We ran PBEsol on r2SCAN+rVV10 geometries on the perovskite phase of BiScO₃ (stress-free, space group R3c, pseudocubic axes a ≤ b ≤ c) (remark: not checked against measurements) and found that its mean Born effective charge of Bi along a is 4.58 e, its mean Born effective charge of Bi along b is 4.58 e, its mean Born effective charge of Bi along c is 4.58 e, its mean Born effective charge of Sc along a is 3.97 e, its mean Born effective charge of Sc along b is 3.97 e and its mean Born effective charge of Sc along c is 3.97 e.